DFT results

According to WC, Ag4In4S5Se3 in P1, triclinic (remark: doubtful: it includes the strain energy of another functional's geometry) has a ΔE_mix vs. Pna21 AgInS2 and Pna21 AgInSe2 of 1.688 meV/atom.